Formula	Symmetry	System	Theory	Remark	Result	experiment
Na2Pt	P63/mmc	-	DFT (PBEsol)	-	V/N 20.5 Å3/atom	-
InSb	-	thin (110)-oriented layer, roughly 9 Å in thickness, outermost Sb sites occupied by P	DFT (PBE)	-	nearest-neighbor distance averaged over all atoms 2.672 Å; thickness t measured between outermost atomic centres 6.819 Å; separation between a replacement atom and the closest atom in the rest of the thin film 2.577 Å	-
rutile ZnF2	P42/mnm	Au substituting for Zn, 1 in 8	HSE06@PBE	-	theoretical largest energy gap near the Fermi level 2.450 eV; theoretical highest occupied to lowest unoccupied eigenvalue gap 2.450 eV; net μ_spin per cell 1 μ_B; maximum local spin moment 0.635 μ_B	undoped ZnF2 (P42/mnm): band gap 7.0 eV
TiSi	Fm-3m	-	SevenNet-0 (machine-learned potential)	-	V/N 16.6 Å3/atom	-
CaFCl	Pmmn	selenium-on-chlorine substitution (Se_Cl), 25% Se-doped, under +1.2% (100) epitaxial strain	DFT (PBE)	-	net μ_spin per cell 1 μ_B; maximum local spin moment 0.486 μ_B	-
Mg4Se3Te	Cm	(010) slab, 6.5 Å thick layer	HSE06+D3(BJ)	-	ionisation energy 6.53 eV	-
Al3Ga2PSb4	R3m	(11-20) slab, 8.5 Å thick layer	r2SCAN meta-GGA	-	ionisation energy 5.07 eV	-
InNi2Sb	Pmn2_1	(100) slab, 3.8 Å thick layer	DFT (PBEsol)	-	surface energy σ 1.11 J m⁻²	-
WCoP	Pnma	(001) slab, 10.0 Å thick layer	r2SCAN meta-GGA	doubtful: the average over energy may be far from the value at the Fermi level itself, and can even change the other way	DOS near E_F (about ±0.2 eV) 0.575 states/eV per atom	-
In2BrI	Amm2	sheet, 3 layers	DFT-LDA	doubtful	ionisation energy 4.46 eV	-
ZrGeO4	-	thin (001)-oriented layer, film thickness ~10 Å	PBE0@PBE	-	conduction band minimum below the vacuum level 2.57 eV	-
SnGe3Se2Te2	Cm	-	r2SCAN meta-GGA	doubtful	electron effective mass m* 0.33 m0	-
HfC	-	(001) film, about 9 Å thick, with Nb for the outermost Hf	RPBE	-	DOS near E_F (about ±0.2 eV) 0.202 states/eV per atom	-
AlNbTiC	P-6m2	(11-20) slab, 4.6 Å thick layer	PET-OMAD-S (machine-learned potential)	-	surface energy σ 2.66 J m⁻²	-
Sn3Ge3N8	R-3m	In substituting for Ge (4-fold site), 1 in 6	r2SCAN meta-GGA	-	maximum local spin moment 0.116 μ_B	-
Ta2O5	Cmmm	(010) slab, 6.6 Å thick layer	PBE+rVV10L	-	conduction band minimum below the vacuum level 3.71 eV	Ta2O5 (phase not stated): electron affinity 3.3 eV